Computed values

rev-vdW-DF2 predicts that a sheet of Sn2MgO3 [Cmme] (2 layers) has an E_vac − E_VBM of 4.4 eV. vdW-DF-cx predicts that a sheet of GaN has an E_vac − E_VBM of 5.4 eV. HSE06@PBE gives rhombohedral MgZnO2 (11-20) [#160] (6.5 Å thin film) an E_vac − E_VBM of 7.1 eV. r2SCAN+D4 predicts that tetragonal Mg3ZnO4 (110) [#123] (8.5 Å thin film) has an E_vac − E_VBM of 4.9 eV. PBEsol predicts that trigonal InGaSb2 (11-20) [#156] (9.1 Å thin film) has an E_vac − E_VBM of 4.8 eV. PBEsol predicts that monoclinic InGa2P2As (010) [#8] (6.0 Å thin film) has an E_vac − E_VBM of 5.2 eV. PBEsol+D3 predicts that a sheet of orthorhombic SiP [Cmc21] (1 layer) has an E_vac − E_VBM of 5.8 eV. PBEsol gives monoclinic SrLaI4 (001) [#15] (12.4 Å thin film) an E_vac − E_VBM of 2.7 eV. r2SCAN gives trigonal Cd3S2Se (11-20) [#156] (8.5 Å thin film) an E_vac − E_VBM of 6.2 eV. PBE gives a freestanding sheet of CrSiS3 (remark: not the ground state) an E_vac − E_VBM of 5.9 eV. PBEsol predicts that the (11-20) surface of InGaAlP3 [P3m1] (5.9 Å film) has an E_vac − E_VBM of 5.5 eV. HSE06 gives rhombohedral Al5P3As2 (11-20) [#160] (4.0 Å thin film) an E_vac − E_VBM of 6.4 eV.